DFT results

orthorhombic SrAu2SiSe4 (I222, no. 23); r²SCAN; refractive index for polarisation parallel to the a-axis: 2.803; refractive index for light polarized along the b axis: 2.432; refractive index nc (E ∥ c): 2.627
InGaN2 (I-42d); r²SCAN; ordinary refractive index: 2.647; refractive index nc (E ∥ c): 2.634